- Mo_Si substitutional defect near the interface of amorphous SiO2 on 1L MoS2, 5.3 Å from interface 2 in a-SiO2, coordinated by 4 O: HSE06+D3(BJ) (remark: one site in one model; this method missed its lab check) a_iso (95Mo, atom with the most spin, q = 0) 105.0 MHz